Computed values

At the GGA-PBEsol level, a neutral vacancy on the copper sublattice (8-fold site) in ZrCu<sub>5</sub> [P6/mmm] (36-atom simulation cell) shows a density of states within about 0.4 eV of the Fermi level of 0.653 states/eV per atom. According to TASK, Ti substituting for Nb in NbMo2CrC2 [P3m1] (1 in 4) (remark: doubtful: the average over energy may be far from the value at the Fermi level itself, and can even change the other way) has a density of states within about 0.4 eV of the Fermi level of 0.523 states/eV per atom. At the TM level, a lithium substitutional on silicon (site 4 of 8) in 24R-SiC (dopant: Li, 12.5%) (remark: doubtful) shows a net spin moment of the cell of 0.500 μB and a largest spin moment on one atom of 0.248 μB. At the HSE level, SrCaCuGe<sub>2</sub>Si [Fmmm] shows a density of states within about 0.4 eV of the Fermi level of 0.158 states/eV per atom. According to GGA-PBEsol, Mg<sub>2</sub>YPd [Cmcm] has a density of states within about 0.2 eV of the Fermi level of 0.583 states/eV per atom, a shear modulus (Hill average) of 29.20 GPa, a Young's modulus (Hill average) of 76.20 GPa, a Poisson's ratio (Hill average) of 0.305, a longitudinal speed of sound in a polycrystal of 4.697 km/s and a transverse speed of sound in a polycrystal of 2.489 km/s. According to WC, the AlSiP<sub>3</sub> (001) surface [Pnma] (slab thickness = 9.1 Å) (remark: doubtful: it includes the strain energy of another functional's geometry) has a surface energy of 0.83 J/m². At the DFT-LDA level, the (100) face of stishovite (SiO<sub>2</sub>) [P4<sub>2</sub>/mnm] (slab thickness = 8.4 Å) shows an ionization potential of 8.91 eV. As measured, SiO2 (amorphous) has an ionisation energy of 9.4 eV. At the GGA-PBEsol level, a gallium substitutional on lead in BaPbHf<sub>2</sub>O<sub>6</sub> [Amm2] (sublattice concentration 1/4) shows a net spin moment of the cell of 1 μB and a largest spin moment on one atom of 0.214 μB. According to r²SCAN, the Li<sub>2</sub>MgIn (110) surface [Fm-3m] (slab thickness = 7.0 Å) has a mean distance to the nearest neighbour of 2.817 Å, a distance between the film's outermost nuclei of 5.064 Å and a shortest distance between two atoms of 2.766 Å. According to GGA-PBEsol, YSc<sub>2</sub>Hf<sub>3</sub>C<sub>6</sub> [C2/m] has an energy of formation of -0.59 eV per atom. According to DD-RSH-CAM, neutral lithium at an interstitial site in NaAgCl<sub>6</sub> [P-1] (32-atom simulation cell) (remark: doubtful) has a calculated widest gap near the Fermi level of 1.044 eV. According to PET-OMat-S (machine-learned potential), Br substituting for Se (site 2 of 2) in Zn8S5Se3 [Pmm2] (1 in 6) has a substitution energy of 0.68 eV. At the r2SCAN+SOC level, YZrSb [I4/mmm] shows a density of states within about 0.4 eV of the Fermi level of 0.911 states/eV per atom. According to HSE, CuAg<sub>3</sub>Hf<sub>2</sub>P<sub>4</sub> [Cm] has a density of states within about 0.4 eV of the Fermi level of 0.073 states/eV per atom. At the r²SCAN level, a bromine substitutional on oxygen (next to 1 Fe) in K<sub>2</sub>NaFeO<sub>3</sub> [Cmme] (sublattice concentration 1/12) shows a substitution energy of 1.41 eV. According to r²SCAN, the alpha-Po (001) surface (slab thickness = 9.9 Å) has a mean distance to the nearest neighbour of 3.189 Å, a distance between the film's outermost nuclei of 6.378 Å and a shortest distance between two atoms of 3.189 Å. At the MEAM (force field) level, Fe<sub>5</sub>Co<sub>3</sub> [I4/mmm] shows a volume of 11.7 Å³ per atom. At the optB86b-vdW level, the Cd<sub>5</sub>SSe<sub>4</sub> (100) surface [I-4m2] (slab thickness = 8.5 Å) (remark: doubtful: it includes the strain energy of another functional's geometry) shows a surface energy of 0.44 J/m². According to r²SCAN, a neutral B-on-P antisite (site 1 of 6) in AlB7P6As2 [P3m1] (48-atom cell) has a mean outward shift of the defect site's first shell of neighbours of -0.142 Å and a largest shift of a host atom of 0.162 Å. According to optB88-vdW, a slab cut parallel to the (100) plane of Ta<sub>2</sub>NbAl<sub>2</sub> (slab thickness of about 14 Å, indexed in the ordered cell, Al atoms nearest the surface replaced with Ga) has a density of states within about 0.2 eV of the Fermi level of 0.626 states/eV per atom. According to WC, Hf<sub>3</sub>Zr<sub>4</sub>TaN<sub>8</sub> [R-3m] has a density of states within about 0.4 eV of the Fermi level of 0.321 states/eV per atom. According to HSE, a selenium substitutional on vanadium in B-V<sub>2</sub>O<sub>5</sub> (sublattice concentration 1/8) has a lattice constant a of 11.78 Å, a lattice constant b of 4.678 Å, a lattice constant c of 5.506 Å, a mean distance from the doped site to its 3 nearest neighbours of 1.670 Å and a change in volume per atom of 3.309 %. According to r²SCAN, the Ru<sub>3</sub>Pt<sub>2</sub>Ni (010) surface [Cm] (slab thickness = 6.8 Å) has a calculated band gap of 0.00 eV. At the r²SCAN level, the BaPt<sub>3</sub> (10-10) surface [R-3m] (slab thickness = 7.9 Å) shows a calculated band gap of 0.00 eV. According to HSE, a scandium substitutional on yttrium (16-fold site) in Y<sub>3</sub>Ru<sub>3</sub>Ga<sub>8</sub> [C2/m] (sublattice concentration 1/6) has a density of states within about 0.4 eV of the Fermi level of 0.384 states/eV per atom. According to r2SCAN-L, the ZnO (100) surface [Pnma] (slab thickness = 14.2 Å) has an electron affinity of 4.60 eV. Experiment gives ZnO (wurtzite, P63mc) an electron affinity of 4.35 eV. At the HSE level, Ba<sub>4</sub>Te<sub>3</sub>Se [Im-3m] shows a volume of 36.2 Å³ per atom. At the DFT-LDA level, the Mg<sub>8</sub>LaSb<sub>6</sub> (11-20) surface [R-3] (slab thickness = 8.1 Å) shows a work function of 4.20 eV. At the HSE level, the CrB-type MnB (100) surface (slab thickness = 8.7 Å) shows a calculated band gap of 0.00 eV. Experimentally, bulk MnB (Pnma) has a band gap of 0 eV (a metal, no gap). According to r²SCAN, LiFeTi<sub>2</sub>O<sub>6</sub> [R3] (remark: not the ground state) has a lattice constant a of 5.030 Å and a lattice constant c of 13.75 Å. According to HSEsol, a neutral Se vacancy in a sheet of InSbSeTe2 (35-atom cell) (remark: doubtful) has an ionization potential of 5.51 eV. At the r²SCAN level, the Ba<sub>3</sub>Ag<sub>4</sub>Sn<sub>2</sub> (010) surface [C2/m] (slab thickness = 4.8 Å) shows a calculated band gap of 0.00 eV.